Calculated properties

- RhSn₂ (I4/mcm, tetragonal): TM N(E) within ~0.2 eV of E_F 0.389 states/eV per atom
- SrMg₂Y (Fm3̄m, cubic): HSE06 N(E) within ~0.2 eV of E_F 0.752 states/eV per atom, average Fermi velocity 4.850 10⁵ m/s, Voigt–Reuss–Hill shear modulus 18.97 GPa, VRH-averaged elastic modulus E 47.21 GPa, elastic stiffness constant C11 43.17 GPa, elastic stiffness constant C12 24.51 GPa
- ordered Zr₂Al₀.₅Ga₀.₅ (I422, tetragonal): HSE06 N(E) within ~0.2 eV of E_F 0.787 states/eV per atom
- LaTi₂PdAu (I4mm, tetragonal), keeping the LaTi₂PdRh lattice: LDA N(E) within ~0.2 eV of E_F 1.255 states/eV per atom